Computed values

PBEsol run on tetragonal Ba2Sr2Cu in P4/mmm, tetragonal finished: elastic stiffness coefficient c33 = 28.27 GPa, elastic stiffness coefficient c44 = 8.72 GPa, direction-averaged Drude plasma frequency = 2.322 eV, ħω_p,ab = 2.334 eV, Drude plasma frequency for light polarized along c = 2.297 eV, orientationally averaged ρλ figure of merit = 30.54 10⁻¹⁶ Ω m²
PBEsol run on tetragonal MgCo2B2 in I4/mmm, tetragonal finished: elastic stiffness coefficient c33 = 324.3 GPa, elastic stiffness coefficient c44 = 113.6 GPa, direction-averaged Drude plasma frequency = 3.168 eV, ħω_p,ab = 3.531 eV, Drude plasma frequency for light polarized along c = 2.272 eV, orientationally averaged ρλ figure of merit = 20.28 10⁻¹⁶ Ω m²
PBEsol run on tetragonal TiNi2Si2 in I4/mmm, tetragonal finished: elastic stiffness coefficient c33 = 309.2 GPa, elastic stiffness coefficient c44 = 76.57 GPa, ν_VRH = 0.334, vL (polycrystal) = 6.815 km/s, transverse wave speed cT in a polycrystalline solid = 3.405 km/s, Debye temperature from elastic wave velocities = 488.4 K
PBEsol run on CaY2Cu2Au in I4mm finished: elastic stiffness coefficient c33 = 110.4 GPa, elastic stiffness coefficient c44 = 30.79 GPa, ν_VRH = 0.296, vL (polycrystal) = 3.939 km/s, transverse wave speed cT in a polycrystalline solid = 2.119 km/s, Debye temperature from elastic wave velocities = 253.9 K